First-principles data

## ScNi4Ge2 (P42/mnm), (210) surface, no spin
r²SCAN results
surface energy γ: 1.8 J m⁻²

## Zr6In2C5 (R-3m), spin-restricted
r²SCAN results
mean atomic volume: 15 Å³ per atom

## Cs2Cu2SnSe2S2 (C2/c)
r²SCAN+rVV10 results
computed bandgap energy: 1.7 eV

## C54 TiGe2
BEEF-vdW results
mass per unit volume: 6.59 g cm⁻³
E_compound − E_competing phases: 21 meV per atom
N(EF): 0.36 per eV per atom
experiment: density 6.69 g/cm³ (TiSi2 type, X-ray)

## MgTiTa2Mo2O12 (Cmmm)
r²SCAN+rVV10 results
maximum local magnetic moment: 0.66 μB
magnetization: 0.00 T
abs((N_↑ − N_↓)/(N_↑ + N_↓)) at EF: 0.00 %
energy of the lowest non-ferromagnetic order relative to the ferromagnetic state: -29.3 meV per magnetic atom

## AgSbSiO5(010) surface (Pnna)
r²SCAN results
work function Φ: 6.6 eV

## Ni5Pt3 (P3m1)
r²SCAN results
formation energy per atom: -0.1 eV atom⁻¹

## ordered Ga0.2Al0.8Sb (Cmc2_1)
HSE06 with spin-orbit coupling results
Eg,dir − Eg (HSE06+SOC): 0.02 eV
HSE06 energy gap without minus with spin-orbit interaction: 0.24 eV